First-principles data

Compound & Case & Functional & Remark & Slab energy in excess of the bulk crystal divided by the total area of both surfaces [J m-2] & Energy with respect to the bulk monoclinic (P21/c) phase [meV per cation] & Absolute electrostatic potential energy difference between the vacuum regions on either side of the slab [eV] \\
\hline
freestanding Hf$_{0.5}$Zr$_{0.5}$O$_{2}$ membrane with (001) faces and 2 cation layers, derived from the antipolar orthorhombic Pbca polymorph & orientation given in the axes of a 10.0 × 5.2 × 5.1 Å cell, Hf planes alternating with Zr planes, both faces clean & PBEsol on r2SCAN+rVV10 geometries & not checked against measurements; the film left that phase as it relaxed, and what it became depends on the search & 1.198 & 1022.3 & 0.00 \\